First-principles data

- bare (111)-oriented iridium surface, surface Ir atom (bonded to 9 Ir, and to Co of the adsorbate; level with the adsorbate-free surface's top heavy atom; one of 2 alike) beside intact adsorbed CoCp2, coverage 0.98 per nm²: RPBE ΔSCF on r2SCAN+rVV10 geometries (remark: its lab check passed, but had no case like this; partly dissociated, with a bond stretched by over 18%; may be in another magnetic state) Ir 4f7/2 BE (vs. E_F, one-point calibration to experiment) 60.35 eV, Ir 4f7/2 relative binding energy (substrate line set to zero) -0.46 eV